Calculated properties

Ru (#194), Se substituting for Ru at the I1 intrinsic stacking fault on (0001) by r2SCAN meta-GGA (remark: this method missed its lab check; the reference site may not be converged) => Δγ per 1% of sites (dilute random solution estimate) -26.4 mJ/m²